Simulation summary

Calculations on Sn(P) in zinc-blende boron phosphide (charge state -1, free-carrier scattering neglected, defect concentration 1 × 10²⁰ cm⁻³, T = 300 K, RTA) with HSE06 (partly with r2SCAN force constants) + T-matrix and Boltzmann transport (remark: the same calculation in r2SCAN missed its lab check on dopants that give free carriers) yield an upper cutoff frequency for 50% of the cumulative phonon thermal conductivity of 5.9 THz and a phonon mean free path (MFP) at which cumulative κ reaches 50% of the total of 110 nm. With harmonic transition-state theory on RPBE//rev-vdW-DF2, we obtain for SiHF2* → SiHF* + F* on the Si-terminated (10-11) surface of hexagonal MoSi2 (remark: the surface itself rearranges; a pose with a barely broken bond is lower) a log10 of the rate constant of the forward reaction in s⁻¹ at 200 °C of 13.0, a log10 of the rate constant of the forward reaction in s⁻¹ at 300 °C of 13.1 and a log10 of the rate constant of the forward reaction in s⁻¹ at 400 °C of 13.1. Calculations on interstitial H next to interstitial N in wurtzite GaN [P63mc] (charge +1, C1 symmetry, atom: the defect's N, with 1 H, 1 N and 2 Ga as neighbours) with r2SCAN yield a maximum eigenvalue of the atom's 3×3 on-site Hessian block (all other atoms frozen) of 51.3 eV/Å², an on-site force constant along the intermediate principal axis (all other atoms fixed) of 40.9 eV/Å² and a lowest eigenvalue of the single-atom Hessian (all other atoms frozen) of 18.2 eV/Å². With LDA on r2SCAN+rVV10 geometries, we obtain for a Pca2_1 HfO2 (001) slab in vacuum (6 cation layers) (polar axis c, 1×2 cell, with 2 × (OH⁻ added on the positive face and H⁺ added on the negative face), doped with 1 Al for Hf and 1 F for O per 52 Å² cell, dopants in the outermost cation layer at the polarization's negative face) (remark: not checked against measurements; sensitive to the arrangement of H) a ΔE_vac(doped) − ΔE_vac(undoped) with ΔE_vac taken as positive minus negative polar face of -1.02 eV. Calculations on one triplet O2 molecule in porous organosilica glass (SiCOH) with Me/Si = 2/3 (simulation cell: Si27C18O45H54) (at the bottleneck in one periodic cell, closest contact 2.92 Å between O of the gas and H of the glass, opening centred 2.96 Å from the nearest atom of the undisturbed structure) with rev-vdW-DF2 on r2SCAN+rVV10 geometries (remark: not checked against measurements; the glass is a bond-switching model; the search can miss sites where the gas takes an electron or reacts; a lower path may be missing; the top is approximate, as no saddle converged) yield an activation energy of permeability (peak of the lowest-barrier path across the glass, gas-phase reference) of -0.10 eV and an overall diffusion barrier along the optimal minimum-energy path (MEP) through the glass, referenced to the lowest-energy site of 0.08 eV. With r2SCAN+rVV10, we obtain for SiMe3(OEt) adsorbed on TiN(111), with a full layer of O in the places of the next N (coverage 1.08 per nm², intact) (remark: an idealized termination; a bond of the surface opens) a substrate deformation energy E_def,sub of 1.44 eV, a ΔE_def of the adsorbate of 0.26 eV, an interaction energy between the deformed adsorbate and the deformed surface of -2.69 eV and a nonlocal dispersion component of E_ads of -0.42 eV. Calculations on polar o-phase HfO2 with Zr replacing 50% of the cations plane by plane, in adjacent cation planes normal to its b axis (Hf16Zr16O64 cell, zero applied stress, homogeneous P reversal with polar → spacer and spacer → polar layer transformation) with r2SCAN+rVV10 yield a mean anion travel with respect to the cation sublattice of 0.574 Å and an effective charge of an anion over its travel of -1.96 e. Calculations on H_i defect in amorphous In-Ga-Zn oxide, cation ratio In:Ga:Zn = 1:3:2 (N = 168 atoms, sample 3) with r2SCAN + transition-state theory (remark: a learned potential made the glass; the activation energy is too high, to judge by measurements) yield an effective activation energy of defect diffusion, charge state +1, 100 to 400 °C of 1.63 eV and an Arrhenius pre-exponential of the diffusivity as log10(D0 in cm²/s), q = +1, T = 100–400 °C of -1.5.